compound, system, functional, remark, result
Ru atom occupying an W site in amorphous W36Si14N50, mean over sites, PBEsol on r2SCAN geometries, not checked against measurements; a learned potential made the glass; other atoms move most in some hops; the glass settled further at some sites; sites were chosen for an easy hop of the host's atom, Em (hop into adjacent W vacancy) 1.15 eV
Cu atom occupying an W site in amorphous W36Si14N50, mean over sites, RPBE on r2SCAN geometries, not checked against measurements; a learned potential made the glass; the glass settled further at some sites; only 2 sites gave a value; sites were chosen for an easy hop of the host's atom, Em (hop into adjacent W vacancy) 0.35 eV
P atom occupying an W site in amorphous W2N, mean over sites, r2SCAN, not checked against measurements; a learned potential made the glass; some hops end in hardly any well; only 2 sites gave a value; sites were chosen for an easy hop of the host's atom, Em (hop into adjacent W vacancy) 1.53 eV
Mg atom occupying an W site in amorphous WN, mean over sites, PBEsol on r2SCAN geometries, not checked against measurements; a learned potential made the glass; other atoms move most in some hops; some hops end in hardly any well; only 2 sites gave a value; sites were chosen for an easy hop of the host's atom, "Em (hop into adjacent W vacancy) 0.11 eV; ΔEa vs W self-diffusion, vacancy hop (barrier difference − binding) -0.78 eV"
Cu atom occupying an W site in amorphous WSi2, mean over sites, PBEsol on r2SCAN geometries, not checked against measurements; a learned potential made the glass; sites were chosen for an easy hop of the host's atom, Em (hop into adjacent W vacancy) 0.76 eV
Na atom occupying an W site in amorphous WN, mean over sites, RPBE on r2SCAN geometries, not checked against measurements; a learned potential made the glass; only 1 site gave a value; sites were chosen for an easy hop of the host's atom, "Em (hop into adjacent W vacancy) 0.18 eV; ΔEa vs W self-diffusion, vacancy hop (barrier difference − binding) -1.18 eV"
Si atom occupying an W site in amorphous W2N, mean over sites, RPBE on r2SCAN geometries, not checked against measurements; a learned potential made the glass; some hops end in hardly any well; sites were chosen for an easy hop of the host's atom, Em (hop into adjacent W vacancy) 1.24 eV
Si atom occupying an W site in amorphous W36Si14N50, mean over sites, r2SCAN, not checked against measurements; a learned potential made the glass; some hops end in hardly any well; the glass settled further at some sites; sites were chosen for an easy hop of the host's atom, Em (hop into adjacent W vacancy) 1.02 eV
Zr atom occupying an W site in amorphous W2N, mean over sites, PBEsol on r2SCAN geometries, not checked against measurements; a learned potential made the glass; some hops end in hardly any well; some hops don't start from their lowest state; sites were chosen for an easy hop of the host's atom, Em (hop into adjacent W vacancy) 0.67 eV
Rh on W's site in amorphous W36Si14N50, mean over sites, PBEsol on r2SCAN geometries, not checked against measurements; a learned potential made the glass; other atoms move most in some hops; the glass settled further at some sites; sites were chosen for an easy hop of the host's atom, Em (hop into adjacent W vacancy) 1.18 eV
Mg atom occupying an W site in amorphous W2C, mean over sites, PBEsol on r2SCAN geometries, not checked against measurements; a learned potential made the glass; only 1 site gave a value; sites were chosen for an easy hop of the host's atom, "Em (hop into adjacent W vacancy) 0.37 eV; ΔEa vs W self-diffusion, vacancy hop (barrier difference − binding) 0.00 eV"
Ir atom occupying an W site in amorphous W4N, mean over sites, r2SCAN, not checked against measurements; a learned potential made the glass; other atoms move most in some hops; sites were chosen for an easy hop of the host's atom, Em (hop into adjacent W vacancy) 0.86 eV